First-principles data

V_O + 2 H near the a-SiO₂/a-InGaZnO₄ interface, 5.6 Å into the amorphous SiO2 from interface 1 by HSE06 (remark: one site in one model; this method missed its lab check) => isotropic H-1 hyperfine coupling of the atom with the most spin (charge state +1) 1455.2 MHz
interstitial H atom in the vicinity of the a-HfO₂/a-InGa₃Zn₂O₈ interface, 1.4 Å into the amorphous InGa3Zn2O8 from interface 1, bonded to 1 O at charge +1, bonded to 1 In + 1 Zn at charge -1 by HSE06 (remark: one site in one model; this method missed its lab check) => isotropic H-1 hyperfine coupling of the atom with the most spin (charge state 0) 1195.7 MHz